Compound, System, Method, Band gap of the r2SCAN+U starting point for G0W0 [eV]
spinel CoFe2O4, start: r²SCAN+U, DFT (r²SCAN+U), 0.83